crystal & symmetry & functional & remark & hole mass (harmonic mean over directions) [m_e] \\
\hline
Cd$_2$Al$_2$Se$_5$ & P$\bar{3}$m1 & TM & doubtful & 0.702 \\